First-principles data

pyridine adsorbed on a free monolayer of h-BN, intact molecule, surface coverage 0.74 nm^-2 | r²SCAN+rVV10 | shortest adsorbate-surface N(ads)···B(surf) contact (non-bonded): 3.18 angstrom